Simulation summary

Within DFT (PBEsol), MgHgS<sub>2</sub> in Cm is found to have a polycrystalline transverse sound velocity of 1.822 km s⁻¹ and a Debye temperature from elastic constants of 212.5 K.